NaLaHfZrO6 in I-4
functional: DFT-PBEsol
E$_f$: -3.3 eV/atom

SnBiSbSe$_4$ in R3m, Cl incorporated on the Se sublattice (ClSe) (next to 3 Bi and 3 Sb), 1 in 16
functional: DFT (LDA)
energy of substitution: -0.3 eV